{"compound": "In3Te4", "space_group": "R-3m", "system": "Sb substituting for In (site 1 of 2), 1 in 12", "method": "DFT-HSE06", "density of states within about 0.4 eV of the Fermi level [states/eV per atom]": 0.242}
{"compound": "TiMn2Al", "space_group": "Fm-3m, #225", "system": "(110) surface plane, 10.4 Å film", "method": "vdW-DF-cx", "remark": "doubtful", "net moment [μB per atom]": 0.94}
{"compound": "ScAuSnS2Se", "space_group": "Cmcm, #63", "system": "(010) surface plane, 14.0 Å film", "method": "DFT-HSE06", "calculated smallest direct gap [eV]": 2.128}
{"compound": "Pt6Al5In3Si", "space_group": "R3, #146", "method": "MS-B86bl", "density of states within about 0.4 eV of the Fermi level [states/eV per atom]": 0.188, "energy of mixing from Pt6In8Si and Pt6Al8Si in the R-3 structure [meV/atom]": 44.72}